Computed values

amorphous SnO2, reaction Sn-O + HCl → Sn-Cl + H-O of one molecule with one Sn-O bond, at one 2.07 Å bond picked as typical, with the attacked Sn bonded to 5 O, and the leaving O to 3 Sn at angles of 113° and 128° to the bond, in the product by r2SCAN+rVV10 (remark: a learned potential made the glass; other bonds change too; the molecule falls apart with no barrier; the attacked bond doesn't fully break) => distance of the departing oxygen atom from the attacked tin atom 2.05 Å, Sn–Cl_mol distance at the attacked Sn 2.35 Å, separation between the incoming molecule's Cl and the transferred H 3.49 Å, distance between the leaving O and the transferred H 1.03 Å